{"formula": "oP10-CrB₄", "case": "(001) facet, 5.7 Å thick", "xc": "r²SCAN", "mean nearest-neighbor separation [angstrom]": 1.751, "distance between the top and bottom atomic planes of the slab [angstrom]": 4.072, "minimum distance between any two atoms [angstrom]": 1.658}
{"formula": "Y₄Al₂O", "case": "(100)-oriented film, ~11 Å thick, indexed on the ordered crystal's axes, outermost Y replaced by In", "xc": "GGA-PBEsol", "mean nearest-neighbor separation [angstrom]": 2.559, "thickness t measured between outermost atomic centres [angstrom]": 10.08, "nearest-neighbor distance between a substituted site and the rest of the film [angstrom]": 2.355}
{"formula": "Ti₆NiAs₂", "case": "(10-10)-oriented film, ~12 Å thick, indexed on the ordered crystal's axes, outermost Ti replaced by Nb", "xc": "GGA-PBEsol", "mean nearest-neighbor separation [angstrom]": 2.526, "thickness t measured between outermost atomic centres [angstrom]": 10.29, "nearest-neighbor distance between a substituted site and the rest of the film [angstrom]": 2.612}
{"formula": "In3Ga2Sn2", "sg": "C2/m", "case": "(100) surface, 15.3 Å film", "xc": "r²SCAN", "mean nearest-neighbor separation [angstrom]": 2.931, "distance between the top and bottom atomic planes of the slab [angstrom]": 14.11, "minimum distance between any two atoms [angstrom]": 2.656}
{"formula": "Ba3AuAg3", "sg": "C2/m", "case": "(100) surface, 11.2 Å film", "xc": "r²SCAN", "mean nearest-neighbor separation [angstrom]": 3.058, "distance between the top and bottom atomic planes of the slab [angstrom]": 9.839, "minimum distance between any two atoms [angstrom]": 2.743}
{"formula": "ZrTiSi", "sg": "P4/nmm", "case": "(100) surface, 7.5 Å film", "xc": "r²SCAN", "mean nearest-neighbor separation [angstrom]": 2.653, "distance between the top and bottom atomic planes of the slab [angstrom]": 5.826, "minimum distance between any two atoms [angstrom]": 2.607}
{"formula": "V₂MoMn", "sg": "F-43m", "case": "(110) facet, 6.2 Å thick", "xc": "r²SCAN", "mean nearest-neighbor separation [angstrom]": 2.495, "distance between the top and bottom atomic planes of the slab [angstrom]": 4.191, "minimum distance between any two atoms [angstrom]": 2.417}
{"formula": "Pt₄Cu", "sg": "R-3m", "case": "(10-11) facet, 4.7 Å thick", "xc": "r²SCAN", "mean nearest-neighbor separation [angstrom]": 2.520, "distance between the top and bottom atomic planes of the slab [angstrom]": 2.918, "minimum distance between any two atoms [angstrom]": 2.488}